With r2SCAN+U, we obtain for layered perovskite BaSmCo2O5 (space group #123) (remark: 4f moments left out) a largest atomic moment of 2.23 μB, a magnetisation of 0.00 T, a size of the spin polarisation at Fermi level of 0.0 % and a lead of parallel spins over the best other order of -36 meV per magnetic atom.

Calculations on MnAl3 (space group #221) with DFT (r2SCAN) yield a largest atomic moment of 3.35 μB, a magnetisation of 0.00 T, a size of the spin polarisation at Fermi level of 0.0 % and a lead of parallel spins over the best other order of -67.3 meV per magnetic atom.

With DFT (r2SCAN), we obtain for GdRuAl4 (space group #63) a largest atomic moment of 7.13 μB, a magnetisation of 0.00 T, a size of the spin polarisation at Fermi level of 0.0 % and a lead of parallel spins over the best other order of -19 meV per magnetic atom.

With DFT (r2SCAN), we obtain for RbCaFe4P4 (space group #123) a largest atomic moment of 2.20 μB, a magnetisation of 0.00 T, a size of the spin polarisation at Fermi level of 0.0 % and a lead of parallel spins over the best other order of -104 meV per magnetic atom.

Calculations on Gd3Pt2AuBi3 (space group P3m1) with DFT (r2SCAN) yield a largest atomic moment of 7.06 μB, a magnetisation of 0.34 T and a size of the spin polarisation at Fermi level of 4 %.

With DFT (r2SCAN), we obtain for Fe2NiSi6 (space group #65) a largest atomic moment of 1.05 μB, a magnetisation of 0.00 T, a size of the spin polarisation at Fermi level of 0.0 % and a lead of parallel spins over the best other order of -8 meV per magnetic atom.

With DFT (r2SCAN), we obtain for Mn4RuCu (space group #129) a largest atomic moment of 3.73 μB, a magnetisation of 0.00 T, a size of the spin polarisation at Fermi level of 0.0 % and a lead of parallel spins over the best other order of -321 meV per magnetic atom.

Calculations on Fr2CoO3 (space group #12) with r2SCAN+U yield a largest atomic moment of 2.84 μB, a magnetisation of 0.00 T and a lead of parallel spins over the best other order of -283 meV per magnetic atom.